Calculated properties

CaMo2O9P2 (Pnma, #62) by r2SCAN+U => 11 component of the elastic stiffness tensor in Voigt notation 230 GPa, 12 component of the elastic stiffness tensor in Voigt notation 81.4 GPa, 13 component of the elastic stiffness tensor in Voigt notation 55.4 GPa, 22 component of the elastic stiffness tensor in Voigt notation 293 GPa, 23 component of the elastic stiffness tensor in Voigt notation 37.3 GPa, 33 component of the elastic stiffness tensor in Voigt notation 107 GPa
Al2TbSi2 (P-3m1, #164) by DFT (r2SCAN) => 11 component of the elastic stiffness tensor in Voigt notation 141 GPa, 12 component of the elastic stiffness tensor in Voigt notation 51.7 GPa, 13 component of the elastic stiffness tensor in Voigt notation 57.9 GPa, 33 component of the elastic stiffness tensor in Voigt notation 141 GPa, 44 component of the elastic stiffness tensor in Voigt notation 59.0 GPa, 14 component of the elastic stiffness tensor in Voigt notation 17.1 GPa
Rh5Ti4Ca (P4/mmm, #123) by DFT (r2SCAN) => 11 component of the elastic stiffness tensor in Voigt notation 187 GPa, 12 component of the elastic stiffness tensor in Voigt notation 118 GPa, 13 component of the elastic stiffness tensor in Voigt notation 114 GPa, 33 component of the elastic stiffness tensor in Voigt notation 250 GPa, 44 component of the elastic stiffness tensor in Voigt notation 45.3 GPa, 66 component of the elastic stiffness tensor in Voigt notation 57.2 GPa
MgSe (Pmmn) by r2SCAN+rVV10 => 11 component of the elastic stiffness tensor in Voigt notation 60.1 GPa, 12 component of the elastic stiffness tensor in Voigt notation 19.5 GPa, 13 component of the elastic stiffness tensor in Voigt notation 22.5 GPa, 22 component of the elastic stiffness tensor in Voigt notation 68.3 GPa, 23 component of the elastic stiffness tensor in Voigt notation 30.9 GPa, 33 component of the elastic stiffness tensor in Voigt notation 30.8 GPa
SrHfP2O8 (P-3, #147) by DFT (r2SCAN) => 15 component of the elastic stiffness tensor in Voigt notation -0.9 GPa
Mg7Si8O24 (C2/m, #12) by DFT (r2SCAN) => 46 component of the elastic stiffness tensor in Voigt notation -9.4 GPa
RbMnF4·H2O (C2/c) by r2SCAN+U => 11 component of the elastic stiffness tensor in Voigt notation 68.3 GPa, 12 component of the elastic stiffness tensor in Voigt notation 25.9 GPa, 13 component of the elastic stiffness tensor in Voigt notation 17.8 GPa, 22 component of the elastic stiffness tensor in Voigt notation 34.2 GPa, 23 component of the elastic stiffness tensor in Voigt notation 14.2 GPa, 33 component of the elastic stiffness tensor in Voigt notation 40.8 GPa
GaZn2Sr3 (P4/mmm, #123) by DFT (r2SCAN) => 11 component of the elastic stiffness tensor in Voigt notation 51.8 GPa, 12 component of the elastic stiffness tensor in Voigt notation 18.4 GPa, 13 component of the elastic stiffness tensor in Voigt notation 19.3 GPa, 33 component of the elastic stiffness tensor in Voigt notation 52.0 GPa, 44 component of the elastic stiffness tensor in Voigt notation 26.2 GPa, 66 component of the elastic stiffness tensor in Voigt notation 25.2 GPa
cesium tetrathiotungstate (Pnma, #62) by r2SCAN+rVV10 => 11 component of the elastic stiffness tensor in Voigt notation 30.0 GPa, 12 component of the elastic stiffness tensor in Voigt notation 9.8 GPa, 13 component of the elastic stiffness tensor in Voigt notation 10.5 GPa, 22 component of the elastic stiffness tensor in Voigt notation 35.4 GPa, 23 component of the elastic stiffness tensor in Voigt notation 9.7 GPa, 33 component of the elastic stiffness tensor in Voigt notation 29.2 GPa
CaY2Cu (P4/mmm) by DFT (r2SCAN) => 11 component of the elastic stiffness tensor in Voigt notation 83.9 GPa, 12 component of the elastic stiffness tensor in Voigt notation 21.0 GPa, 13 component of the elastic stiffness tensor in Voigt notation 25.0 GPa, 33 component of the elastic stiffness tensor in Voigt notation 67.2 GPa, 44 component of the elastic stiffness tensor in Voigt notation 22.4 GPa, 66 component of the elastic stiffness tensor in Voigt notation 15.8 GPa
Y6Rh2Al (Immm) by DFT (r2SCAN) => 11 component of the elastic stiffness tensor in Voigt notation 111 GPa, 12 component of the elastic stiffness tensor in Voigt notation 40.9 GPa, 13 component of the elastic stiffness tensor in Voigt notation 47.0 GPa, 22 component of the elastic stiffness tensor in Voigt notation 95.6 GPa, 23 component of the elastic stiffness tensor in Voigt notation 46.6 GPa, 33 component of the elastic stiffness tensor in Voigt notation 119 GPa
RuInCu2O6 (P-1, #2) by DFT (r2SCAN) => 24 component of the elastic stiffness tensor in Voigt notation -11.3 GPa, 25 component of the elastic stiffness tensor in Voigt notation -15.9 GPa, 26 component of the elastic stiffness tensor in Voigt notation -12.3 GPa, 34 component of the elastic stiffness tensor in Voigt notation -6.2 GPa, 35 component of the elastic stiffness tensor in Voigt notation -16.3 GPa, 36 component of the elastic stiffness tensor in Voigt notation -18.2 GPa
Mg4Sr3Ba (P4/mmm, #123) by DFT (r2SCAN) => 11 component of the elastic stiffness tensor in Voigt notation 26.0 GPa, 12 component of the elastic stiffness tensor in Voigt notation 16.8 GPa, 13 component of the elastic stiffness tensor in Voigt notation 15.6 GPa, 33 component of the elastic stiffness tensor in Voigt notation 26.2 GPa, 44 component of the elastic stiffness tensor in Voigt notation 19.0 GPa, 66 component of the elastic stiffness tensor in Voigt notation 20.6 GPa
Y2IrO6 (P21/c) by DFT (r2SCAN) => 46 component of the elastic stiffness tensor in Voigt notation 3.7 GPa
IrY2Te (R3m, #160) by r2SCAN+rVV10 => 11 component of the elastic stiffness tensor in Voigt notation 115 GPa, 12 component of the elastic stiffness tensor in Voigt notation 54.4 GPa, 13 component of the elastic stiffness tensor in Voigt notation 60.9 GPa, 33 component of the elastic stiffness tensor in Voigt notation 131 GPa, 44 component of the elastic stiffness tensor in Voigt notation 43.4 GPa, 14 component of the elastic stiffness tensor in Voigt notation -7.4 GPa
Mn4LaSi2 (Cmmm, #65) by DFT (r2SCAN) => 44 component of the elastic stiffness tensor in Voigt notation 80.6 GPa, 55 component of the elastic stiffness tensor in Voigt notation 76.6 GPa, 66 component of the elastic stiffness tensor in Voigt notation 82.2 GPa
TiGa4O8 (C2/m, #12) by DFT (r2SCAN) => 44 component of the elastic stiffness tensor in Voigt notation 66.8 GPa, 55 component of the elastic stiffness tensor in Voigt notation 66.8 GPa, 66 component of the elastic stiffness tensor in Voigt notation 96.9 GPa, 15 component of the elastic stiffness tensor in Voigt notation -26.2 GPa, 25 component of the elastic stiffness tensor in Voigt notation -16.7 GPa, 35 component of the elastic stiffness tensor in Voigt notation -15.0 GPa
C27H20Br2O3 (P1, #1) by r2SCAN+rVV10 => 45 component of the elastic stiffness tensor in Voigt notation -0.3 GPa, 46 component of the elastic stiffness tensor in Voigt notation 0.8 GPa, 56 component of the elastic stiffness tensor in Voigt notation 0.7 GPa
SrBa2S3 (Immm, #71) by r2SCAN+rVV10 => 11 component of the elastic stiffness tensor in Voigt notation 84.5 GPa, 12 component of the elastic stiffness tensor in Voigt notation 17.2 GPa, 13 component of the elastic stiffness tensor in Voigt notation 43.4 GPa, 22 component of the elastic stiffness tensor in Voigt notation 110 GPa, 23 component of the elastic stiffness tensor in Voigt notation 17.7 GPa, 33 component of the elastic stiffness tensor in Voigt notation 86.1 GPa
La4InSb2 (I-42d) by r2SCAN+rVV10 => 11 component of the elastic stiffness tensor in Voigt notation 101 GPa, 12 component of the elastic stiffness tensor in Voigt notation 26.0 GPa, 13 component of the elastic stiffness tensor in Voigt notation 29.3 GPa, 33 component of the elastic stiffness tensor in Voigt notation 103 GPa, 44 component of the elastic stiffness tensor in Voigt notation 23.4 GPa, 66 component of the elastic stiffness tensor in Voigt notation 21.3 GPa
AlAuCuZr (P63mc, #186) by DFT (r2SCAN) => 11 component of the elastic stiffness tensor in Voigt notation 224 GPa, 12 component of the elastic stiffness tensor in Voigt notation 107 GPa, 13 component of the elastic stiffness tensor in Voigt notation 99.9 GPa, 33 component of the elastic stiffness tensor in Voigt notation 235 GPa, 44 component of the elastic stiffness tensor in Voigt notation 66.0 GPa
cubic barium titanium oxide by DFT (r2SCAN) => 11 component of the elastic stiffness tensor in Voigt notation 316 GPa, 12 component of the elastic stiffness tensor in Voigt notation 114 GPa, 44 component of the elastic stiffness tensor in Voigt notation 133 GPa [experiment: C11 = 214 GPa (cubic), C12 = 140 GPa (cubic), C44 = 108 GPa (cubic, single crystal, paraelectric phase)]
C6H3O3NI2 (P-1) by r2SCAN+rVV10 => 24 component of the elastic stiffness tensor in Voigt notation 1.2 GPa, 25 component of the elastic stiffness tensor in Voigt notation -0.5 GPa, 26 component of the elastic stiffness tensor in Voigt notation -16.7 GPa, 34 component of the elastic stiffness tensor in Voigt notation 1.5 GPa, 35 component of the elastic stiffness tensor in Voigt notation -1.8 GPa, 36 component of the elastic stiffness tensor in Voigt notation -3.6 GPa
Ga2PdIrLa (P4/nmm, #129) by DFT (r2SCAN) (remark: elastically unstable) => 11 component of the elastic stiffness tensor in Voigt notation 141 GPa, 12 component of the elastic stiffness tensor in Voigt notation 112 GPa, 13 component of the elastic stiffness tensor in Voigt notation 120 GPa, 33 component of the elastic stiffness tensor in Voigt notation 151 GPa, 44 component of the elastic stiffness tensor in Voigt notation 26.7 GPa, 66 component of the elastic stiffness tensor in Voigt notation -3.4 GPa